{"compound": "Ni7MnO16", "space_group": "P-3m1", "method": "r²SCAN+U+rVV10", "magnetic moment [μB/atom]": 0.00}
{"compound": "(1 3 1)-oriented YGe3 surface", "space_group": "Cmcm, no. 63", "method": "RPBE", "adsorption energy of whole N2 in RPBE [eV]": -0.23}
{"compound": "YSb3Te6", "space_group": "R-3m", "method": "r²SCAN+rVV10", "volume [Å³/atom]": 33.6}
{"compound": "Rb2Ti6O13", "space_group": "C2/m", "method": "r²SCAN", "volume [Å³/atom]": 13.0}
{"compound": "Sc3PbC", "space_group": "Pm-3m", "system": "(100) surface", "method": "r²SCAN+rVV10", "surface energy [J/m2]": 1.46}
{"compound": "(2 1 1)-oriented DyAl surface", "space_group": "Pm-3m, no. 221", "method": "r²SCAN", "work function [eV]": 3.18}
{"compound": "(2 0 -1)-oriented Ge11SiN16 surface", "space_group": "Pm, no. 6", "method": "r²SCAN", "remark": "may be polar", "surface energy [J/m2]": 2.49}
{"compound": "Ca15Cu16FeO32", "space_group": "I4/mmm, no. 139", "method": "r²SCAN+U", "bulk modulus [GPa]": 137}
{"compound": "Ca2YSbO6", "space_group": "R-3, no. 148", "method": "r²SCAN", "density [g/cm³]": 4.80, "energy above competing phases [meV/atom]": 26, "cohesive energy [eV/atom]": 5.71}
{"compound": "RbHoTe2", "space_group": "R-3m, no. 166", "method": "r²SCAN+rVV10", "density [g/cm³]": 5.75, "energy above competing phases [meV/atom]": -156}
{"compound": "Lu2Ni3Si", "space_group": "P63/mmc, no. 194", "method": "r²SCAN", "bulk modulus [GPa]": 142}
{"compound": "TlV5Se8", "space_group": "Cm", "method": "r²SCAN+rVV10", "remark": "the magnetic order is undecided", "magnetic moment [μB/atom]": 0.14}